Calculated properties

SnO₂ in P4₂/mnm, rutile-type structure, in shear on (110) along [001], other stresses relaxed; r2SCAN meta-GGA (remark: on a coarse k-mesh that may miss the band edges); Eg at the highest stress reached with r2SCAN 1.07 eV
GaP in F-43m, in shear on (111) along [1-10], other stresses relaxed; HSE06 on r2SCAN geometries (remark: on a coarse k-mesh that may miss the band edges); Eg at the highest stress reached with r2SCAN 0.00 eV
BAs in F-43m, in shear on (111) along [1-10], other stresses relaxed; r2SCAN meta-GGA (remark: on a coarse k-mesh that may miss the band edges); Eg at the highest stress reached with r2SCAN 0.00 eV